First-principles data

We ran MACE-MPA-0 (machine-learned potential) on MnCoPt [P3m1] (remark: doubtful) and found that its softest optical mode frequency at q = 0 (negative if unstable) is 23.14 cm^-1.